{"formula": "reaction Rh(cyclo[CCH2CH2CHCHCH2CH2CH])(EtCp)* → Rh(EtCp)* + cyclo[CCH2CH2CHCHCH2CH2CH]* on Rh(211)", "xc": "harmonic transition-state theory on RPBE//rev-vdW-DF2", "remark": "the saddle is mainly another motion than the bond's breaking", "200 °C forward rate constant, log10(k/s⁻¹)": 3.0, "300 °C forward rate constant, log10(k/s⁻¹)": 4.7, "400 °C forward rate constant, log10(k/s⁻¹)": 5.9, "log10 of the site-normalized backward rate constant in s⁻¹ at unit coverages, 300 °C": -4.3}
{"formula": "V_O with added H near the a-HfO₂/a-InGaZn₄O₇ interface", "case": "1.8 Å into the a-InGaZn₄O₇ from interface 1", "xc": "TASK", "remark": "one site in one model; the glass itself may hold the carrier; the passivant doesn't stay bonded at the defect; includes a wider rearrangement of the stack; the same calculation in HSE06 missed its lab check", "thermodynamic transition level ε(+3/+1) relative to the valence band maximum of amorphous InGaZn₄O₇ [eV]": 2.05}